At the r2SCAN level, interstitial Li in Ni3Si4 (R-3m) (remark: with one Ni atom pushed out of its site) shows a voltage for one added Li atom of 0.30 V and a volume that one added Li atom takes up of 11.4 Å³.

At the r2SCAN level, a lithium interstitial in tetragonal Al₈Ge (I4/mmm, #139) (remark: sensitive to the k-mesh) shows a voltage for one added Li atom of -1.46 V.

At the r2SCAN level, a lithium interstitial in monoclinic Pt₃NiSi₄ (P2₁/m, #11) (remark: with one Ni atom pushed out of its site) shows a voltage for one added Li atom of -0.69 V and a volume that one added Li atom takes up of 14.4 Å³.